compound; symmetry; case; theory; electronic density of states near the Fermi level (within about 0.2 eV) [states/eV per atom]
AuCu₂Sn; Ama2, #40; (100) face, 8.9 Å film; DFT-PBE; 0.305